Relaxed structures from a DFT study of Ar on W's site at the 1/2⟨111⟩ screw dislocation in W (Im-3m)

They can include metastable forms and reference structures, such as a clean host or a free molecule. Learned potentials proposed many of the starting structures, and made any amorphous part.

The defect in the dipole's cell (ArW692), relaxed in PBEsol with the first 510 atoms held:
693
Lattice="27.0911 -24.573 1.3645 27.0911 24.573 -1.3645 0 0 8.1959" pbc="T T T"
W 27.739 21.22 -1.048
W 14.846 12.286 -0.56
W 38.057 12.286 -0.622
W 18.725 10.058 -0.394
W 34.188 10.056 -0.444
W 18.725 14.513 -0.394
W 34.188 14.516 -0.444
W 18.73 5.598 -0.292
W 22.596 7.825 -0.271
W 30.321 7.82 -0.297
W 26.46 10.053 -0.285
W 22.595 12.285 -0.315
W 30.324 12.285 -0.341
W 26.46 14.517 -0.285
W 22.596 16.746 -0.27
W 30.321 16.75 -0.297
W 30.312 3.35 -0.165
W 26.457 5.587 -0.202
W 26.457 18.983 -0.201
W 30.312 21.222 -0.164
W 18.73 1.13 -0.056
W 9.648 3.382 -0.082
W 22.593 3.359 -0.137
W 44.512 5.593 -0.102
W 26.447 1.117 -0.048
W 26.448 23.455 -0.047
W 40.648 3.377 0.072
W 9.663 7.834 0.073
W 18.719 -3.354 0.215
W 34.16 -3.37 0.227
W 14.889 -1.138 0.218
W 38.027 -1.144 0.23
W 40.638 7.83 0.151
W 47.11 -3.366 0.29
W 13.558 5.616 0.33
W 13.552 10.061 0.293
W 4.501 -1.111 0.377
W 43.255 -1.134 0.372
W 50.966 -1.122 0.412
W 36.764 5.599 0.416
W 36.767 10.057 0.356
W 36.767 14.515 0.355
W 14.84 -5.6 0.491
W 8.349 1.134 0.536
W 47.103 1.11 0.531
W 17.436 7.83 0.506
W 32.897 7.823 0.546
W 17.432 12.285 0.46
W 32.9 12.285 0.502
W 32.897 16.749 0.546
W 38.052 -10.062 0.614
W 38.046 -5.617 0.577
W 21.306 10.056 0.584
W 29.036 10.053 0.603
W 25.172 12.285 0.616
W 21.306 14.514 0.584
W 29.035 14.518 0.603
W 13.577 1.143 0.677
W 36.715 1.137 0.689
W 17.444 3.369 0.681
W 32.885 3.353 0.693
W 21.307 5.595 0.679
W 29.031 5.586 0.688
W 25.172 7.822 0.658
W 25.172 16.748 0.659
W 21.307 18.976 0.68
W 29.031 18.985 0.689
W 10.966 -7.831 0.756
W 41.941 -7.835 0.835
W 10.956 -3.378 0.835
W 25.167 3.355 0.781
W 43.236 3.365 0.773
W 25.166 21.217 0.783
W 21.302 1.125 0.865
W 29.02 1.113 0.852
W 8.365 5.604 0.854
W 43.219 7.826 0.924
W 7.092 -5.594 1.009
W 41.956 -3.383 0.989
W 17.446 -1.116 1.026
W 25.157 -1.118 0.955
W 32.874 -1.131 0.963
W 45.821 -5.601 1.074
W 39.346 1.143 1.141
W 12.257 3.415 1.137
W 39.347 5.603 1.138
W 12.257 7.837 1.137
W 39.348 10.059 1.138
W 49.684 -3.36 1.23
W 7.067 -1.116 1.246
W 17.422 -5.593 1.263
W 36.739 -3.383 1.285
W 45.821 -1.131 1.311
W 16.141 10.059 1.327
W 35.477 12.286 1.317
W 16.141 14.512 1.328
W 36.754 -7.834 1.438
W 13.556 -3.378 1.437
W 3.211 1.126 1.408
W 49.675 1.114 1.422
W 16.149 5.603 1.419
W 35.477 7.826 1.351
W 35.476 16.746 1.351
W 13.547 -12.287 1.528
W 13.547 -7.831 1.515
W 35.459 3.365 1.501
W 20.017 7.828 1.501
W 23.884 10.054 1.53
W 31.611 10.053 1.461
W 20.015 12.285 1.454
W 27.748 12.285 1.518
W 23.884 14.516 1.531
W 31.611 14.518 1.461
W 20.017 16.743 1.502
W 10.935 1.141 1.594
W 41.98 1.137 1.584
W 7.069 3.37 1.591
W 45.81 3.354 1.582
W 23.882 5.591 1.617
W 31.605 5.588 1.551
W 27.747 7.82 1.56
W 27.747 16.75 1.561
W 23.882 18.98 1.618
W 31.605 18.983 1.552
W 40.643 -10.062 1.658
W 40.648 -5.617 1.696
W 16.163 1.133 1.737
W 31.592 1.111 1.744
W 20.019 3.365 1.655
W 27.739 3.351 1.683
W 27.739 21.22 1.684
W 9.673 -5.6 1.781
W 23.876 1.121 1.778
W 27.728 -23.452 1.859
W 44.527 -7.831 1.871
W 20.012 -1.111 1.896
W 27.729 -1.121 1.861
W 35.441 -1.134 1.903
W 10.956 5.617 1.943
W 41.931 5.599 1.859
W 41.928 10.058 1.919
W 44.535 -3.37 2.048
W 40.669 -1.142 2.046
W 5.793 -3.355 2.058
W 16.145 -3.365 2.138
W 9.624 -1.138 2.056
W 38.057 7.83 2.124
W 38.057 12.286 2.11
W 35.455 -5.603 2.22
W 1.929 -1.114 2.218
W 48.393 -1.127 2.232
W 38.048 3.378 2.202
W 14.85 7.834 2.201
W 14.846 12.286 2.172
W 16.128 -7.826 2.288
W 5.783 1.13 2.329
W 52.247 1.117 2.321
W 18.725 10.058 2.338
W 34.188 10.056 2.288
W 18.725 14.513 2.338
W 34.188 14.516 2.288
W 44.537 1.116 2.394
W 14.865 3.382 2.354
W 18.73 5.598 2.44
W 34.182 5.592 2.377
W 30.321 7.82 2.435
W 26.46 10.053 2.447
W 22.595 12.285 2.417
W 30.324 12.285 2.391
W 26.46 14.517 2.447
W 30.321 16.75 2.435
W 39.348 -12.287 2.501
W 12.256 -10.059 2.502
W 39.347 -7.838 2.502
W 12.257 -5.603 2.502
W 39.347 -3.416 2.502
W 12.258 -1.144 2.499
W 26.457 5.587 2.53
W 22.596 7.825 2.461
W 22.596 16.746 2.462
W 26.457 18.983 2.531
W 34.158 1.115 2.613
W 9.648 3.382 2.65
W 22.593 3.359 2.595
W 30.312 3.35 2.567
W 44.512 5.593 2.63
W 30.312 21.222 2.568
W 18.73 1.13 2.676
W 26.447 1.117 2.684
W 26.448 23.455 2.685
W 43.239 -5.604 2.786
W 22.584 -1.114 2.787
W 30.302 -1.126 2.774
W 40.648 3.377 2.804
W 9.663 7.834 2.805
W 8.368 -3.366 2.867
W 18.719 -3.354 2.947
W 40.638 7.83 2.883
W 34.16 -3.37 2.959
W 47.11 -3.366 3.022
W 14.889 -1.138 2.95
W 38.027 -1.144 2.962
W 13.552 10.061 3.025
W 4.501 -1.111 3.109
W 43.255 -1.134 3.104
W 50.966 -1.122 3.144
W 13.558 5.616 3.062
W 36.764 5.599 3.148
W 36.767 10.057 3.088
W 36.767 14.515 3.087
W 14.84 -5.6 3.223
W 17.436 7.83 3.238
W 17.432 12.285 3.192
W 32.9 12.285 3.234
W 38.052 -14.512 3.345
W 14.837 -10.058 3.283
W 38.052 -10.062 3.346
W 38.046 -5.617 3.309
W 8.349 1.134 3.268
W 47.103 1.11 3.263
W 32.897 7.823 3.278
W 21.306 10.056 3.316
W 29.036 10.053 3.335
W 25.172 12.285 3.348
W 21.306 14.514 3.316
W 29.035 14.518 3.335
W 32.897 16.749 3.278
W 13.577 1.143 3.409
W 36.715 1.138 3.421
W 17.444 3.369 3.413
W 32.885 3.353 3.425
W 21.307 5.595 3.411
W 29.031 5.586 3.42
W 25.172 7.822 3.39
W 25.172 16.748 3.391
W 21.307 18.976 3.412
W 29.031 18.985 3.421
W 10.966 -7.831 3.488
W 25.167 3.355 3.513
W 43.236 3.365 3.505
W 25.166 21.217 3.515
W 41.941 -7.835 3.567
W 10.956 -3.378 3.567
W 21.302 1.125 3.597
W 29.02 1.113 3.584
W 8.365 5.604 3.586
W 7.092 -5.594 3.741
W 41.956 -3.383 3.721
W 25.157 -1.118 3.687
W 32.874 -1.131 3.695
W 43.219 7.826 3.656
W 45.821 -5.601 3.806
W 17.446 -1.116 3.758
W 39.346 1.143 3.873
W 12.257 3.415 3.869
W 39.347 5.603 3.87
W 12.257 7.837 3.869
W 39.348 10.059 3.87
W 17.422 -5.593 3.995
W 36.739 -3.383 4.017
W 49.684 -3.36 3.962
W 7.067 -1.116 3.978
W 45.821 -1.131 4.042
W 35.477 12.286 4.049
W 3.211 1.126 4.14
W 35.477 7.826 4.083
W 16.141 10.059 4.059
W 16.141 14.512 4.06
W 35.476 16.746 4.083
W 13.547 -7.831 4.247
W 36.754 -7.834 4.17
W 13.556 -3.378 4.169
W 49.675 1.114 4.154
W 35.459 3.365 4.233
W 16.149 5.603 4.151
W 20.017 7.828 4.233
W 31.611 10.053 4.193
W 20.015 12.285 4.186
W 31.611 14.518 4.193
W 20.017 16.743 4.234
W 13.547 -12.287 4.26
W 10.935 1.141 4.326
W 41.98 1.137 4.316
W 7.069 3.37 4.323
W 45.811 3.354 4.314
W 23.882 5.591 4.349
W 31.605 5.588 4.283
W 27.747 7.82 4.292
W 23.884 10.054 4.262
W 27.748 12.285 4.25
W 23.884 14.516 4.263
W 27.747 16.75 4.293
W 31.605 18.983 4.283
W 40.643 -10.062 4.39
W 40.648 -5.617 4.428
W 20.019 3.365 4.387
W 27.739 3.351 4.415
W 23.882 18.98 4.35
W 27.739 21.22 4.416
W 9.673 -5.6 4.513
W 16.163 1.133 4.469
W 23.876 1.121 4.51
W 31.592 1.111 4.475
W 27.728 -23.452 4.591
W 44.527 -7.831 4.603
W 20.012 -1.111 4.628
W 27.729 -1.121 4.593
W 35.441 -1.134 4.635
W 41.931 5.599 4.591
W 10.956 5.617 4.675
W 41.928 10.058 4.651
W 5.793 -3.355 4.79
W 44.535 -3.37 4.78
W 9.624 -1.138 4.788
W 40.669 -1.142 4.778
W 38.057 12.286 4.842
W 16.145 -3.365 4.87
W 38.048 3.378 4.934
W 14.85 7.834 4.933
W 38.057 7.83 4.856
W 14.846 12.286 4.904
W 16.128 -7.827 5.02
W 35.455 -5.603 4.952
W 1.929 -1.114 4.95
W 48.393 -1.127 4.964
W 34.188 10.056 5.02
W 34.188 14.516 5.02
W 5.783 1.13 5.061
W 44.537 1.116 5.126
W 52.247 1.117 5.053
W 14.865 3.382 5.086
W 34.182 5.592 5.109
W 18.725 10.058 5.07
W 22.595 12.285 5.149
W 30.324 12.285 5.123
W 18.725 14.513 5.07
W 39.348 -12.287 5.233
W 12.256 -10.059 5.234
W 39.347 -7.838 5.234
W 12.257 -5.603 5.234
W 39.347 -3.416 5.234
W 12.258 -1.144 5.231
W 18.73 5.598 5.172
W 22.596 7.825 5.193
W 30.321 7.82 5.167
W 26.46 10.053 5.179
W 26.46 14.517 5.179
W 22.596 16.746 5.194
W 30.321 16.75 5.167
W 34.158 1.115 5.345
W 22.593 3.359 5.327
W 30.312 3.35 5.299
W 26.457 5.587 5.262
W 26.457 18.983 5.263
W 30.312 21.222 5.3
W 18.73 1.13 5.408
W 26.447 1.117 5.416
W 9.648 3.382 5.382
W 44.512 5.593 5.362
W 26.448 23.455 5.417
W 43.239 -5.604 5.518
W 22.584 -1.114 5.519
W 30.302 -1.126 5.506
W 40.648 3.377 5.536
W 9.663 7.834 5.537
W 8.368 -3.366 5.599
W 40.638 7.83 5.615
W 18.719 -3.354 5.679
W 34.16 -3.37 5.691
W 14.889 -1.138 5.682
W 38.027 -1.144 5.694
W 47.11 -3.366 5.754
W 4.501 -1.111 5.841
W 43.255 -1.134 5.836
W 13.558 5.616 5.794
W 13.552 10.061 5.757
W 36.767 10.057 5.819
W 36.767 14.515 5.819
W 50.966 -1.122 5.876
W 36.764 5.599 5.88
W 17.432 12.285 5.924
W 14.837 -10.058 6.015
W 14.84 -5.6 5.955
W 38.046 -5.617 6.041
W 8.349 1.134 6
W 47.103 1.11 5.995
W 17.436 7.83 5.97
W 32.897 7.823 6.01
W 21.306 10.056 6.048
W 32.9 12.285 5.966
W 21.306 14.514 6.048
W 32.897 16.749 6.01
W 38.052 -14.512 6.077
W 38.052 -10.062 6.078
W 13.577 1.143 6.141
W 17.444 3.369 6.145
W 21.307 5.595 6.143
W 25.172 7.822 6.122
W 29.036 10.053 6.067
W 25.172 12.285 6.08
W 29.035 14.518 6.067
W 25.172 16.748 6.123
W 21.307 18.976 6.144
W 10.966 -7.831 6.22
W 36.715 1.138 6.153
W 25.167 3.355 6.245
W 32.885 3.353 6.157
W 43.236 3.365 6.237
W 29.031 5.586 6.152
W 29.031 18.985 6.153
W 25.166 21.217 6.247
W 41.941 -7.835 6.299
W 10.956 -3.378 6.299
W 21.302 1.125 6.329
W 29.02 1.113 6.316
W 8.365 5.604 6.318
W 25.157 -1.118 6.419
W 32.874 -1.131 6.427
W 43.219 7.826 6.388
W 7.092 -5.594 6.473
W 45.821 -5.601 6.538
W 41.956 -3.383 6.453
W 17.446 -1.116 6.49
W 39.346 1.143 6.604
W 12.257 3.415 6.601
W 39.347 5.603 6.602
W 12.257 7.837 6.601
W 39.348 10.059 6.602
W 17.422 -5.593 6.727
W 36.739 -3.383 6.749
W 49.684 -3.36 6.693
W 7.067 -1.116 6.71
W 45.821 -1.131 6.774
W 35.477 7.826 6.815
W 16.141 10.059 6.791
W 35.477 12.286 6.781
W 16.141 14.512 6.792
W 35.476 16.746 6.815
W 36.754 -7.834 6.902
W 13.556 -3.378 6.901
W 3.211 1.126 6.872
W 49.675 1.114 6.886
W 16.149 5.603 6.883
W 31.611 10.053 6.925
W 20.015 12.285 6.918
W 31.611 14.518 6.926
W 13.547 -12.287 6.992
W 13.547 -7.831 6.979
W 41.98 1.137 7.048
W 35.459 3.365 6.965
W 45.81 3.354 7.046
W 31.605 5.588 7.015
W 20.017 7.828 6.965
W 27.747 7.82 7.024
W 23.884 10.054 6.994
W 27.748 12.285 6.982
W 23.884 14.516 6.995
W 20.017 16.743 6.966
W 27.747 16.75 7.025
W 31.605 18.983 7.016
W 40.643 -10.062 7.122
W 10.935 1.141 7.058
W 7.069 3.37 7.055
W 20.019 3.365 7.119
W 27.739 3.351 7.147
W 23.882 5.591 7.081
W 23.882 18.98 7.082
W 9.673 -5.6 7.245
W 40.648 -5.617 7.16
W 16.163 1.133 7.201
W 23.876 1.121 7.242
W 31.592 1.111 7.208
W 27.728 -23.452 7.323
W 44.527 -7.831 7.335
W 27.729 -1.121 7.325
W 41.931 5.599 7.323
W 20.012 -1.111 7.36
W 35.441 -1.134 7.367
W 10.956 5.617 7.407
W 41.928 10.058 7.383
W 5.793 -3.355 7.522
W 44.535 -3.37 7.512
W 9.624 -1.138 7.52
W 40.669 -1.142 7.51
W 16.145 -3.365 7.602
W 38.057 7.83 7.588
W 35.455 -5.603 7.684
W 1.929 -1.114 7.682
W 48.393 -1.127 7.696
W 38.048 3.378 7.666
W 14.85 7.834 7.665
W 16.128 -7.827 7.752
W 5.783 1.13 7.793
W 52.247 1.117 7.785
W 14.865 3.382 7.819
W 34.182 5.592 7.841
W 44.537 1.116 7.858
W 39.348 -12.287 7.966
W 12.256 -10.059 7.966
W 39.347 -7.838 7.966
W 12.257 -5.603 7.966
W 39.347 -3.416 7.966
W 12.258 -1.144 7.963
W 34.158 1.115 8.077
W 43.239 -5.604 8.25
W 30.302 -1.126 8.238
W 8.368 -3.366 8.331
W 22.584 -1.114 8.251
W 14.837 -10.058 8.748
W 38.052 -14.512 8.809
W 4.495 3.364 0.618
W 47.089 5.588 0.723
W 29.011 -3.359 1.044
W 25.146 -18.988 1.106
W 25.146 -5.584 1.107
W 21.292 -3.351 1.072
W 32.875 -18.974 1.199
W 21.28 -16.755 1.202
W 29.003 -16.736 1.185
W 25.125 -14.553 1.157
W 29.044 -12.286 1.196
W 25.125 -10.017 1.155
W 21.28 -7.818 1.202
W 29.003 -7.836 1.185
W 32.875 -5.599 1.2
W 32.883 -14.514 1.3
W 21.291 -12.286 1.253
W 32.883 -10.058 1.3
W 17.415 -14.517 1.351
W 17.415 -10.056 1.35
W 36.758 -12.287 1.468
W 23.865 -21.221 1.955
W 27.72 -18.98 2.023
W 27.721 -5.592 2.024
W 23.865 -3.351 1.956
W 31.585 -3.364 1.984
W 23.852 -16.762 2.072
W 31.587 -16.742 2.14
W 27.727 -14.529 2.101
W 23.843 -12.286 2.118
W 27.726 -10.041 2.102
W 23.852 -7.81 2.072
W 31.588 -7.831 2.141
W 19.998 -5.587 2.088
W 19.995 -14.52 2.179
W 31.601 -12.286 2.181
W 19.995 -10.053 2.179
W 35.465 -14.513 2.312
W 16.126 -12.286 2.322
W 35.465 -10.06 2.312
W 48.383 3.35 2.438
W 26.437 -21.218 2.856
W 26.438 -3.355 2.857
W 22.573 -18.985 2.953
W 30.296 -18.976 2.956
W 26.433 -16.747 2.979
W 22.57 -14.518 3.035
Ar 26.405 -12.277 3.018
W 22.57 -10.055 3.035
W 26.433 -7.825 2.979
W 22.573 -5.587 2.953
W 30.296 -5.597 2.957
W 18.706 -16.75 3.093
W 34.169 -16.743 3.133
W 30.297 -14.513 3.055
W 18.704 -12.286 3.133
W 30.296 -10.059 3.055
W 18.707 -7.823 3.093
W 34.169 -7.83 3.133
W 34.171 -12.286 3.181
W 4.494 3.365 3.349
W 47.089 5.589 3.454
W 29.011 -21.215 3.774
W 25.149 -18.983 3.837
W 25.149 -5.589 3.837
W 21.291 -3.35 3.803
W 29.011 -3.358 3.775
W 32.874 -18.974 3.929
W 29.015 -16.756 3.913
W 21.283 -16.749 3.933
W 25.135 -14.531 3.926
W 25.136 -10.041 3.925
W 21.283 -7.823 3.933
W 29.015 -7.816 3.914
W 32.874 -5.598 3.931
W 32.878 -14.515 4.031
W 21.268 -12.286 3.985
W 29.026 -12.286 3.963
W 32.878 -10.057 4.031
W 17.415 -14.517 4.082
W 17.415 -10.056 4.082
W 36.76 -12.287 4.199
W 23.865 -21.222 4.686
W 23.865 -3.351 4.687
W 31.585 -3.365 4.715
W 27.723 -18.984 4.753
W 23.863 -16.741 4.802
W 23.863 -7.831 4.803
W 19.998 -5.588 4.819
W 27.723 -5.588 4.754
W 31.589 -16.747 4.87
W 19.988 -14.519 4.91
W 27.739 -14.546 4.868
W 23.814 -12.286 4.887
W 31.578 -12.286 4.909
W 19.989 -10.053 4.91
W 27.741 -10.025 4.87
W 31.59 -7.825 4.871
W 35.465 -14.513 5.043
W 35.465 -10.06 5.043
W 16.126 -12.286 5.053
W 48.383 3.351 5.17
W 26.437 -21.217 5.588
W 26.437 -3.355 5.59
W 22.572 -18.988 5.681
W 30.298 -18.979 5.691
W 26.434 -16.761 5.714
W 26.434 -7.811 5.714
W 22.572 -5.585 5.682
W 30.298 -5.594 5.692
W 18.707 -16.75 5.825
W 22.556 -14.524 5.772
W 30.308 -14.523 5.792
W 26.432 -12.286 5.792
W 22.556 -10.048 5.771
W 30.309 -10.049 5.792
W 18.707 -7.823 5.825
W 34.168 -16.742 5.866
W 18.702 -12.286 5.868
W 34.175 -12.286 5.91
W 34.169 -7.831 5.866
W 4.494 3.365 6.082
W 47.089 5.588 6.187
W 29.011 -21.215 6.506
W 21.292 -3.351 6.535
W 29.011 -3.358 6.508
W 25.144 -18.985 6.568
W 29.009 -16.747 6.644
W 25.139 -14.524 6.641
W 25.139 -10.048 6.64
W 29.01 -7.825 6.645
W 25.144 -5.587 6.569
W 32.875 -18.974 6.662
W 21.284 -16.755 6.664
W 21.278 -12.286 6.715
W 29.018 -12.286 6.676
W 21.284 -7.818 6.665
W 32.875 -5.598 6.663
W 17.414 -14.517 6.814
W 32.881 -14.511 6.762
W 17.415 -10.056 6.814
W 32.881 -10.061 6.762
W 36.759 -12.287 6.931
W 23.865 -21.222 7.418
W 23.865 -3.35 7.419
W 31.585 -3.365 7.448
W 27.725 -18.981 7.487
W 23.856 -16.752 7.537
W 23.856 -7.82 7.537
W 27.725 -5.591 7.488
W 31.586 -16.747 7.605
W 19.99 -14.516 7.644
W 27.724 -14.523 7.583
W 23.846 -12.286 7.597
W 31.591 -12.286 7.646
W 19.99 -10.056 7.644
W 27.724 -10.048 7.584
W 31.586 -7.825 7.605
W 19.998 -5.588 7.552
W 35.465 -14.513 7.775
W 16.127 -12.286 7.786
W 35.465 -10.059 7.775
W 48.383 3.35 7.902
W 26.438 -21.218 8.319
W 26.438 -3.355 8.321
W 22.572 -18.988 8.414
W 30.298 -18.979 8.424
W 26.431 -16.762 8.437
W 26.43 -12.286 8.445
W 26.431 -7.809 8.437
W 22.572 -5.585 8.414
W 30.298 -5.594 8.424
W 22.558 -14.526 8.495
W 30.309 -14.519 8.515
W 30.309 -10.053 8.515
W 22.558 -10.046 8.495
W 18.706 -16.75 8.557
W 34.168 -16.743 8.596
W 18.702 -12.286 8.601
W 34.175 -12.286 8.643
W 18.706 -7.824 8.557
W 34.168 -7.83 8.597
W 29.011 -21.214 9.239
